Computed values

crystal, symmetry, case, functional, remark, result
product adduct in the gas-phase ligand-exchange reaction of Ir(CH3)3F3 with Al(CH3)3 to give Ir(CH3)4F2 and Al(CH3)2F, -, spin doublet, ωB97X-D3(BJ), -, d(Al–F) for the bond formed by the reaction 1.79 Å; Mayer bond order of the Al–F bond formed in the reaction 0.66
amorphous indium gallium zinc oxide with an atomic ratio of In:Ga:Zn = 2:1:3, -, "O atom (bonded to 1 In and 3 Zn; 3.72 Å from the defect) at interstitial H (charge -1; as H on metal; nearest metals Zn at 1.7 Å, In at 1.9 Å, Zn at 2.9 Å, Zn at 3.4 Å and Ga at 3.5 Å)", r2SCAN, "not checked against measurements; a learned potential made the glass; usually not the lowest form at this charge; includes a lasting rearrangement of the glass; without the cell's charged background, about 0.2 eV higher per unit of positive charge; with the core hole its sign may differ", "initial-state ΔBE(O 1s) vs. the O mean in the defect-free film 0.19 eV; O 1s BE shift (initial state only, same atom, defective minus pristine) 0.13 eV"
NH2(ads) on CH2CHCHCH2-precovered Mo(110) with a CH2CHCHCH2 areal density of 1.8 × 10^14 cm⁻², -, supercell area of 1.12 nm², RPBE//rev-vdW-DF2, the same calculation in rev-vdW-DF2 missed its lab check on clean surfaces; the layer has a lower arrangement that the search missed, energy of formation from NH3(g) and H2(g) -0.66 eV; coverage-induced change in adsorption energy from the clean surface (positive if weaker) 0.07 eV
4H-SiC, P63mc, "Si on C's site next to vanadium (V, which isn't a vacancy) on Si's site, 4H polytype, charge 0, spin 1/2, on the quasi-cubic site of C and the quasi-cubic site of Si, about C1 symmetry, nucleus: V with 4 C at 1.90 to 2.40 Å and 2 Si at 2.28 to 2.61 Å, part of the defect and with the most spin", HSE06, not checked against measurements, ⁵¹V nuclear quadrupole coupling constant (NQCC) 3.88 MHz; η 0.70
amorphous In-Ga mixed oxide with a molar In-to-Ga ratio of 2:1, -, "O atom (bonded to 4 In; 3.74 Å from the defect) at interstitial H (charge -1; as a hydroxyl; nearest metals In at 2.5 Å, In at 2.6 Å, In at 2.7 Å, Ga at 2.8 Å and Ga at 3.1 Å)", r2SCAN, "such values missed their lab check; a learned potential made the glass; metals trap two of the electrons, and in HSE06 such forms are almost never as stable as charge +1; includes a lasting rearrangement of the glass", nuclear quadrupole coupling constant C_Q of ¹⁷O 1.62 MHz; quadrupole asymmetry parameter η 0.26
Zn4SeS3, "P-43m, #215", "point defect Mo_i, ordered phase of the alloy", DD-RSH-CAM, -, "shortest Mo–S bond length, q = +3 2.56 Å; shortest Mo–S bond length, q = +2 2.60 Å; shortest Mo–S bond length, q = +1 2.61 Å; shortest Mo–Zn bond length, q = 0 2.58 Å; shortest Mo–S bond length, q = -1 2.42 Å"
"C(100)-(2×1) diamond surface bearing two H per surface dimer, one on each atom", -, "etch step (*C)2(*CH)CH + CF3(g) → (*C)2(*CH)C• + CHF3(g) (CF3• taking H), cell area 1.01 nm²", HSE06-D3(BJ)//r2SCAN+rVV10, "its k-points omit Γ, so the gap may be too wide", lowest unoccupied energy level of the slab relative to vacuum after the reaction step and removal of any gaseous product -1.46 eV
reaction NiCp(NO)* → Ni(NO)* + (Cp)* on Ni/Si-terminated NiSi(111) precovered with 7.8 Ni per nm², -, supercell area of 1.16 nm², harmonic transition-state theory on RPBE//rev-vdW-DF2, "may be too fast, as any rise to the separated fragments isn't counted", log10 of the rate constant of the forward reaction in s⁻¹ at 200 °C 9.8; log10 of the rate constant of the forward reaction in s⁻¹ at 300 °C 10.3; log10 of the rate constant of the forward reaction in s⁻¹ at 400 °C 10.7; log10 of the reactive sticking coefficient at 300 °C 0.0
silicon carbodiimide nitride (Si2CN4), "Aea2, #41", point defect La_C, r2SCAN with HSE06 band edges + a polaron self-interaction correction, less sure for a partly filled d or f shell; the host's gap may be too narrow; this method missed its lab check, ε(0/1−) − Ev 2.69 eV; Ec − ε(0/1−) 3.08 eV
clean Ta-terminated θ-TaN(0001), -, "ordered monolayer of the thiol C18H38S (R-SH → RS* + ½ H2, R = octadecyl), 4.48 molecules/nm², 1 per cell", rev-vdW-DF2, this kind of calculation missed its lab check, "monolayer thickness d between the uppermost atoms of the uncoated substrate and of the molecules, neglecting H 19.5 Å"
"ZnO(0001) (wurtzite, hydroxylated, 5.6 bridging OH/nm²)", -, "surface O atom (bonded to H and Zn, and to Zn of the adsorbate; 0.6 Å above the adsorbate-free surface's top heavy atom) beside the adsorbed product of the step O-ZnEt* + N2O → O-Zn(OEt)* + N2 (earlier: ZnEt2 binds at O-H and loses Et as C2H6), coverage = 0.92/nm2", r2SCAN ΔSCF on r2SCAN+rVV10 geometries, "its lab check passed, but had no case like this; the slab has an unscreened polarization field; the product may have lower forms", final-state term of ΔEB(O 1s) relative to the substrate peak 1.23 eV
free-standing (111) slab of polar orthorhombic (Pca21) ZrO2 with 6 cation layers, -, "polar axis c, with 1 × (OH⁻ added on the positive face and H⁺ added on the negative face), doped with 1 La for Zr and 1 interstitial H per 46 Å² cell, dopants in the outermost cation layer at the polarization's positive face", one-shot HSE06 on r2SCAN+rVV10 orbitals and geometries, the same calculation in r2SCAN+rVV10 missed its lab check, seg. energy w.r.t. mid-film (negative means favorable) -2.573 eV per La
wurtzite gallium mononitride, -, "Mn_Ga-B_Ga associate, charge -1, spin 5/2, about C1 symmetry, nucleus: Ga with 4 N at 1.90 to 1.96 Å, 3.24 Å from the atom with the most spin", HSE06, -, ⁶⁹Ga quadrupole coupling constant -13.1 MHz; η 0.23; net spin within the atom's Voronoi cell 0.009 electrons; site-projected net spin of s character (PAW sphere) 0.002 electrons; p contribution to the site's PAW-sphere spin magnetisation 0.003 electrons; d-projected spin magnetization within the atom's PAW sphere 0.002 electrons
amorphous indium gallium zinc oxide with an atomic ratio of In:Ga:Zn = 3:2:1, -, "In atom (bonded to 5 O; 3.85 Å from the defect) at interstitial H (charge -1; as H on metal; nearest metals Zn at 1.8 Å, In at 1.8 Å, In at 2.7 Å, Zn at 3.3 Å and Zn at 3.3 Å)", r2SCAN, "not checked against measurements; a learned potential made the glass; usually not the lowest form at this charge; without the cell's charged background, about 0.2 eV higher per unit of positive charge; with the core hole its sign may differ", "initial-state ΔBE(In 1s) vs. the In mean in the defect-free film 0.32 eV; In 1s BE shift (initial state only, same atom, defective minus pristine) -0.27 eV"
amorphous indium gallium zinc oxide with an atomic ratio of In:Ga:Zn = 1:4:1, -, "Ga atom (bonded to 5 O; 3.84 Å from the defect) at an O vacancy holding one H (charge +1; as H on metal; the missing O was bonded to 1 In, 2 Ga and 1 Zn; nearest metals Ga at 1.8 Å, In at 2.3 Å, Ga at 2.8 Å, Zn at 2.9 Å and Zn at 3.2 Å)", r2SCAN, such values missed their lab check; a learned potential made the glass, ⁷¹Ga quadrupolar coupling constant C_Q -21.3 MHz; quadrupole asymmetry parameter η 0.72
gaseous CoCl2(py), -, name: dichloro(pyridine)cobalt, binary-encounter-Bethe (BEB) theory on G0W0 levels//ωB97X-D3(BJ), not checked against measurements, ⟨σ_ion v⟩ for Maxwellian electrons at kT_e = 2 eV 5e-16 m³/s; ⟨σ_ion v⟩ for Maxwellian electrons at kT_e = 3 eV 4.3e-15 m³/s; ⟨σ_ion v⟩ for Maxwellian electrons at kT_e = 5 eV 2.8e-14 m³/s; ⟨σ_ion v⟩ for Maxwellian electrons at kT_e = 10 eV 1.5e-13 m³/s
isolated TiO2(101) slab of 6 cation layers cleaved from bulk anatase (I41/amd), -, "unpassivated slab, 2×1 in-plane supercell, 2 Lu in place of Ti and 1 missing O per 39 Å², dopants in the second cation plane", one-shot HSE06 on r2SCAN+rVV10 orbitals and geometries, not checked against measurements, solution energy (taking up bixbyite Lu2O3 and giving off rutile TiO2) 1.082 eV per Lu
shorted thin-film capacitor of wurtzite-structured Al0.67Sc0.33N(0001) with Ti-terminated TiN(111) as top and bottom electrodes, -, "8 cation planes thick, ordered alloy with zigzag chains of the rarer cation, rock-salt TiN strained to fit the film, abrupt single-domain model, with 1 N removed and 1 O added for each outermost cation at its top interface, polarized toward the top interface", RPBE on r2SCAN+rVV10 geometries, "not checked against measurements; the electrode is strained by up to 5.6%; a band edge is near the Fermi level in r2SCAN+rVV10, so carriers may spill into the film", out-of-plane E-field in the film (negative if depolarizing) -2.1 MV/cm
cobalt at the coincidence-lattice interface between Mo(110) and the Si-terminated (111) face of cubic 3C-SiC, -, "most stable interstitial configuration, interfacial area of 0.84 nm² per solute, 6:5 surface-cell matching, rotated 19.5°, strains of 2.3% and 0.2% applied to SiC", r2SCAN, "not checked against measurements; an idealized interface, with no sites tried inside the SiC", segregation energy relative to a substitutional site in bulk Mo (negative = favorable segregation) -0.08 eV
alpha-cristobalite SiO2 (101) surface carrying 4.9 × 10¹⁴ single silanols/cm², -, "band of the Si-O stretch of OH bonded to Hf and Si (one mode per cell) at the reacting site before the step O-HfCl3* + glycol → O-HfCl2(OCH2CH2OH)* + HCl (earlier: HfCl4 binds at O-H and loses Cl as HCl), 1.6 nm² surface cell", rev-vdW-DF2, "such values missed their lab check in r2SCAN+rVV10; less sure, as it couples to atoms that were held", harmonic frequency 799 cm-1
amorphous In-Ga mixed oxide with a molar In-to-Ga ratio of 1:5, -, "Ga atom (bonded to 4 O; 2.60 Å from the defect) at interstitial H (charge +1; as a hydroxyl; nearest metals Ga at 2.5 Å, Ga at 2.6 Å, In at 2.8 Å, Ga at 2.8 Å and In at 2.9 Å)", HSE06 on r2SCAN geometries, such values missed their lab check; a learned potential made the glass, ⁷¹Ga quadrupolar coupling constant C_Q -29.6 MHz
rock salt Al0.75Sc0.25N with C on 2.08% of the anion sites and O on 2.08% of the anion sites, -, "fully relaxed, single Al36Sc12CN46O SQS", PBEsol, the same calculation in r2SCAN+rVV10 missed its lab check, relative energy (wurtzite phase = 0) 83.5 meV per formula unit
amorphous CaMgSi2O6, -, "one H2O molecule, at one cell's lowest site, centred 1.84 Å from the nearest atom of the undisturbed glass, closest contact H to O 1.55 Å", r2SCAN on r2SCAN+rVV10 geometries, "not checked against measurements; a learned potential made the glass; bonds of the glass change; for the intact gas, which may also react with the glass", "insertion energy (from the gas phase, negative when bound) -1.20 eV"
anatase titanium(IV) oxide, -, "point defect Cr_Ti, charge +1, spin 1/2, about Cs symmetry, nucleus: O with 1 Cr at 1.78 Å and 2 Ti at 2.02 to 2.03 Å, 1.78 Å from the atom with the most spin", r2SCAN on HSE06 geometries, in a test radical the isotropic part was over 25% off the all-electron value, isotropic hyperfine parameter a for ¹⁷O 3.31 MHz; anisotropic part b of the ¹⁷O hyperfine interaction (A∥ = a_iso + 2b) -7.03 MHz